r²SCAN run on Sr3Pt2Cu [Pnma, orthorhombic], (001) face finished: surface energy per unit area = 0.68 J m⁻²
r2SCAN+U run on Ni(NO3)2 [I4_1/a, tetragonal] finished: calculated band gap = 3.49 eV
RPBE run on Mn4Ni6CuGe6 [Im-3m, cubic], (111) face, slab: large finished: energy of hydrogen adsorption with the revised Perdew–Burke–Ernzerhof (RPBE) functional = -0.39 eV, ΔE_ads(CH3) at the RPBE level = 1.02 eV, DFT-RPBE adsorption energy of atomic hydrogen minus that of CH3 = -1.41 eV
HSE06 run on cubic LaCuO3 finished: calculated minimum direct band gap = 2.30 eV, crystal density = 7.39 g/cm^3, energy relative to competing phases = 101 meV atom⁻¹
r²SCAN run on ZrTi2N3 [Immm] finished: K0 = 274 GPa
r²SCAN run on TlYW2O8 [I-4, tetragonal], (118) face (remark: perhaps lowered by a distortion) finished: surface energy per unit area = 0.33 J m⁻²
HSE06 run on SmNi2As2 [P4/nmm, tetragonal] (remark: 4f levels left out) finished: calculated band gap = 0.00 eV
r²SCAN run on CsLuAu2Sb2 [P63/mmc], (0001) surface finished: surface energy per unit area = 0.33 J m⁻²